Crystal & Symmetry & Case & Functional & Seebeck coefficient at 300 K (doping 1e+18 per cm³) [μV/K] & Seebeck coefficient at 300 K (doping 1e+19 per cm³) [μV/K] & Seebeck coefficient at 300 K (doping 1e+20 per cm³) [μV/K] & Seebeck coefficient at 300 K (doping 1e+21 per cm³) [μV/K] \\
\hline
HfSr₆O₈ & Fm3̄m & electron carriers & r2SCAN + SOC & -406 & -215 & -71 & -47 \\